Computed values

When monoclinic Mg2Ag3Zn2 in #12 is calculated with DFT-r2SCAN, the mean atoms-in-molecules (AIM) charge on Mg is 1.56 e, the mean atoms-in-molecules (AIM) charge on Ag is -0.93 e and the mean atoms-in-molecules (AIM) charge on Zn is -0.17 e.
We ran r²SCAN+U on monoclinic PuOF2 in #15 and found that its per-atom electron population of the occupied Pu(6d) states is 1.2, its band center ε_6d − E_VBM of occupied Pu states is -3.96 eV, its per-atom electron population of the occupied Pu(5f) states is 4.6, its band center ε_5f − E_VBM of occupied Pu states is -1.62 eV, its per-atom electron population of the occupied O(2p) states is 4.7 and its band center ε_2p − E_VBM of occupied O states is -2.52 eV.
When Pd2Cu2P in Ccc2 is calculated with DFT-r2SCAN, the perceptual lightness L* is 74, the CIELAB a* is -1, the b* is 1 and the C* value in CIELAB color space is 1.
We ran DFT-r2SCAN on Nd4B4O11F2 in C2/c and found that its electron effective mass at 22° from the normal to the bc plane is 1.8 m0, its effective mass of electrons along the crystallographic b axis is 4.6 m0 and its electron effective mass at 22° from the c axis is 4.8 m0.
We ran DFT-r2SCAN on hexagonal SrRh6SiAs3 in #187 and found that its mean Sr Bader volume is 15.8 Å³, its mean Rh Bader volume is 16.1 Å³, its mean Si Bader volume is 9.7 Å³ and its mean As Bader volume is 16.1 Å³.
We ran DFT-r2SCAN on WRh8 in I4/mmm and found that its elastic shear modulus is 162 GPa, its elastic modulus (E) is 408 GPa, its lateral contraction ratio ν is 0.26, its density is 13.4 g/cm³, its bulk modulus is 288 GPa and its elastic anisotropy index Aᵁ is 0.38.
We ran DFT-r2SCAN on tetragonal ordered SrAu2In0.5Ga1.5 in #115 and found that its per-atom electron population of the occupied Ga(4s) states is 1.5, its EF-referenced center of mass of the occupied Ga 4s partial DOS is -6.32 eV, its per-atom electron population of the occupied Ga(4p) states is 2.5 and its EF-referenced center of mass of the occupied Ga 4p partial DOS is -2.96 eV.
We ran r²SCAN+rVV10 on triclinic C13H16N6O in #2 and found that its V/N is 8.4 Å^3/atom.
We ran DFT-r2SCAN on rhombohedral EuCu5In in #166 and found that its per-atom electron population of the occupied In(5s) states is 1.2, its EF-referenced center of mass of the occupied In 5s partial DOS is -5.99 eV, its per-atom electron population of the occupied In(5p) states is 2.5 and its EF-referenced center of mass of the occupied In 5p partial DOS is -2.78 eV.
We ran DFT-r2SCAN on orthorhombic ordered Mg0.25Zn0.75Ag in #25 and found that its energy width ΔE of the hyperbolic window is 0.00 eV and its mean imaginary dielectric constant ε₂ due to interband transitions at wavelengths of 800 to 2500 nm is 21.
When hexagonal NbMnIr6 in #187 is calculated with DFT-r2SCAN, the closest Ir–Ir contact distance is 2.69 Å, the dNN(Mn–Ir) is 2.70 Å and the dNN(Nb–Ir) is 2.73 Å.
When Ti2Fe3Sn in P63/mmc is calculated with DFT-r2SCAN, the DOS at the Fermi level (SOC included) is 0.47 per eV per atom.
We ran r²SCAN+rVV10 on orthorhombic ordered Rb0.5K0.5PbBi in #44 and found that its DOS at the Fermi level (SOC included) is 0.19 per eV per atom.
When monoclinic SrSnGeO5 in #15 is calculated with DFT-r2SCAN, the V/N is 13.5 Å^3/atom.
We ran r²SCAN+rVV10 on RbKTcBr6 in P-31c and found that its maximum local spin magnetic moment μ_spin within a sphere is 2.20 Bohr magnetons.
We ran DFT-r2SCAN on monoclinic Sc3PSe2 in #12 and found that its bulk modulus B0 is 90 GPa.
We ran DFT-r2SCAN on tetragonal MoPt12In3 in #123 and found that its ωp is 2.83 eV, its rms electron group velocity at EF is 2.96 ×10⁵ m/s, its ρλ is 20.2 ×10⁻¹⁶ Ω m², its minimum unscreened plasma frequency is 2.05 eV, its ħω_p (max) is 3.16 eV and its ρ × λ (best axis) is 16.6 ×10⁻¹⁶ Ω m².
We ran r²SCAN+rVV10 on BaGa2SnSe6 in C2/c and found that its electron density-of-states effective mass is 0.31 m0, its effective density of states for electrons at T = 300 K is 4.4e+18 cm⁻³, its energy separation to the next conduction band is 0.98 eV, its hole effective mass mp* is 1.1 m0, its hole DOS mass mdh is 1.4 m0 and its valence band effective density of states Nv at 300 K is 4e+19 cm⁻³.
We ran DFT-HSE06 on monoclinic C9H8N4 in #4 and found that its calculated Eg^dir is 2.99 eV and its calculated electronic band gap Eg with SOC included is 2.86 eV.
We ran DFT-r2SCAN on tetragonal AgCuGa2Se4 in #82 and found that its conduction-band effective mass is 0.10 m0.
We ran DFT-r2SCAN on monoclinic Ca3RhZn3 in #12 and found that its maximum ρλ over the transport axes is 30.1 ×10⁻¹⁶ Ω m².
When tetragonal Sc4Pd3Al in #123 is calculated with DFT-r2SCAN, the maximum ρλ over the transport axes is 14.4 ×10⁻¹⁶ Ω m².
We ran DFT-r2SCAN on rhombohedral Y6Se2S3 in #166 and found that its per-atom electron population of the occupied Y(4d) states is 2.1, its per-atom electron population of the occupied Se(4p) states is 4.6, its EF-referenced center of mass of the occupied Se 4p partial DOS is -4.95 eV, its per-atom electron population of the occupied S(3p) states is 4.6 and its EF-referenced center of mass of the occupied S 3p partial DOS is -5.63 eV.
We ran DFT-r2SCAN on V3Cr2Mn in P4/mmm (remark: metallic, and in good metals electrons carry most of the heat) and found that its Pugh's ratio B/G is 1.75, its longitudinal sound velocity vL is 5.47 km/s, its speed of sound (transverse waves) is 3.12 km/s, its Debye sound velocity vD is 3.46 km/s, its θD is 442 K and its minimum lattice thermal conductivity is 1.2 W/m·K.
When tetragonal Ca5Mg3 in #123 is calculated with DFT-r2SCAN, the elastic shear modulus is 14.2 GPa, the elastic modulus (E) is 35.4 GPa, the lateral contraction ratio ν is 0.25, the density is 1.65 g/cm³, the bulk modulus is 23.5 GPa and the elastic anisotropy index Aᵁ is 2.5.
We ran DFT-r2SCAN on La2NBr2F in Ibam and found that its mean atoms-in-molecules (AIM) charge on La is 2.01 e, its mean atoms-in-molecules (AIM) charge on N is -1.65 e, its mean atoms-in-molecules (AIM) charge on Br is -0.76 e and its mean atoms-in-molecules (AIM) charge on F is -0.84 e.
When orthorhombic Cu3Al in #62 is calculated with DFT-r2SCAN, the V/N is 12.2 Å^3/atom.
When rhombohedral discandium carbide in #166 is calculated with DFT-r2SCAN, the bulk modulus B0 is 85 GPa.
We ran r²SCAN+rVV10 on monoclinic C2H6N8O3Pb in #14 and found that its C46 is -2.4 GPa.
When Na2NHSO3 in Pccn is calculated with DFT-r2SCAN, the r2SCAN gap without SOC is 4.56 eV.
We ran r²SCAN+rVV10 shifted to the HSE06 gap on monoclinic germanium(IV) bromide in #14 and found that its energy at which direct absorption first reaches 1 per micrometre is 4.29 eV, its calculated blueshift of the absorption onset from the bandgap is 0.08 eV, its energy at which direct absorption first reaches 10 per micrometre is 4.39 eV, its direct-transition absorption coefficient α(589 nm) is 0.00 per μm and its η_max of an ideal 0.5 μm thick solar cell (direct transitions only) is 0.0 %.
We ran r²SCAN+rVV10 on triclinic C16H13ClO3S in #2 and found that its dNN(C–H) is 1.08 Å, its dNN(C–O) is 1.36 Å, its closest C–C contact distance is 1.37 Å, its dNN(O–S) is 1.44 Å and its dNN(C–Cl) is 1.74 Å.